DFT results

Calculations on tetragonal MnCo<sub>2</sub>Mg<sub>3</sub> (space group P4/mmm) (keeping the MnCo<sub>2</sub>Tl<sub>3</sub> lattice) with rVV10 yield a net magnetic moment μ of 1.1 Bohr magnetons per atom.

With r2SCAN+SOC, we obtain for cubic Laves phase ZrFe<sub>2</sub> a net magnetic moment μ of 1.2 Bohr magnetons per atom. Experiment gives ZrFe2 (Fd-3m) a saturation moment per atom of 1.07 μB (C15).

With MS0, we obtain for tetragonal MoCrIr<sub>6</sub> (space group P4/mmm) a net magnetic moment μ of 0.3 Bohr magnetons per atom.

With PBEsol, we obtain for CoNi4Fe3 (space group Cmm2) a net magnetic moment μ of 1.5 Bohr magnetons per atom.

Calculations on orthorhombic U<sub>3</sub>O<sub>8</sub> (triuranium octaoxide) (space group Cmmm) (ε<sub>biax</sub> = +1.5% in the (010) plane) with r2SCAN yield a net magnetic moment μ of 0.2 Bohr magnetons per atom.

Calculations on monoclinic CoNi<sub>4</sub>Cu<sub>3</sub> (space group P2/m) (ε<sub>biax</sub> = +2% in the (001) plane) with HSE06 yield a net magnetic moment μ of 0.7 Bohr magnetons per atom.

Calculations on orthorhombic PuCoC<sub>2</sub> (space group Amm2) with PBEsol+SOC yield a net magnetic moment μ of 1.1 Bohr magnetons per atom.

Calculations on monoclinic Ru<sub>3</sub>Cu<sub>2</sub>Co<sub>2</sub> (space group C2/m) with MS1 yield a net magnetic moment μ of 0.5 Bohr magnetons per atom.

Calculations on monoclinic HfV<sub>2</sub>Se<sub>6</sub> (space group C2/m) (keeping the HfPt<sub>2</sub>Se<sub>6</sub> lattice) with r2SCAN+rVV10 yield a net magnetic moment μ of 0.3 Bohr magnetons per atom.

With r2SCAN, we obtain for cubic CoPt<sub>7</sub> (space group Fm-3m) (+2% (001) biaxial strain, out-of-plane dimension fixed) (remark: doubtful) a net magnetic moment μ of 0.6 Bohr magnetons per atom.

With WC, we obtain for Sc2Ru3Co (space group R-3m) (+1% uniaxial strain along [0001]) a net magnetic moment μ of 0.1 Bohr magnetons per atom.

With r2SCAN, we obtain for monoclinic Co<sub>5</sub>Ir<sub>2</sub> (space group C2/m) a net magnetic moment μ of 1.6 Bohr magnetons per atom.

Calculations on Cu4O3 (space group I41/amd) (-0.75% uniaxial strain along [100]) with r2SCAN yield a net magnetic moment μ of 0.3 Bohr magnetons per atom.

With HSE06, we obtain for rhombohedral InFeB<sub>2</sub>O<sub>6</sub> (space group R-3) (parallel magnetic moments) a net magnetic moment μ of 0.5 Bohr magnetons per atom.

Calculations on CsKMoOF5 (space group Imm2) (-1% biaxial strain in the (010) plane) with PBEsol yield a net magnetic moment μ of 0.1 Bohr magnetons per atom.

With PBEsol+SOC, we obtain for tetragonal BaPbMnO<sub>4</sub> (space group I4mm) a net magnetic moment μ of 0.0 Bohr magnetons per atom.

With PBEsol, we obtain for orthorhombic FeCo<sub>2</sub>Ir<sub>2</sub>ZnGa<sub>2</sub> (space group Fmm2) a net magnetic moment μ of 0.6 Bohr magnetons per atom.

With PBEsol, we obtain for tetragonal MgMnSe<sub>2</sub> (space group P-4m2) (ε<sub>biax</sub> = -1% in the (001) plane) a net magnetic moment μ of 1.2 Bohr magnetons per atom.

With PBEsol, we obtain for cubic CrSn (space group P2<sub>1</sub>3) (keeping the CrGe lattice) a net magnetic moment μ of 0.3 Bohr magnetons per atom.

With PBEsol, we obtain for HfTaFe4 (space group P-3m1) (remark: doubtful: two programs disagree under PBEsol) a net magnetic moment μ of 0.6 Bohr magnetons per atom.

With PBEsol, we obtain for triclinic CoGa<sub>2</sub>SSe<sub>3</sub> (space group P1) (remark: not the ground state) a net magnetic moment μ of 0.4 Bohr magnetons per atom.

Calculations on Li2RuO3 (space group Immm) with r2SCAN yield a net magnetic moment μ of 0.3 Bohr magnetons per atom.

Calculations on cubic TiV<sub>2</sub>Mn (space group Fm-3m) (keeping the TiV<sub>2</sub>Mo lattice) with LDA yield a net magnetic moment μ of 0.0 Bohr magnetons per atom.

With LDA, we obtain for CrPt6Cu (space group Fm-3m) (at 2 GPa) a net magnetic moment μ of 0.3 Bohr magnetons per atom.